DFT results

Calculations on YbFe6Ge6 (space group P6/mmm) with r2SCAN meta-GGA yield a CIELAB lightness L* of 77, a CIELAB a* of -1, a colour coordinate b* of 4 and a C* of 5.

Calculations on L12 Ni3Pd with r2SCAN meta-GGA yield a CIELAB lightness L* of 88, a CIELAB a* of 0.00, a colour coordinate b* of 2 and a C* of 2.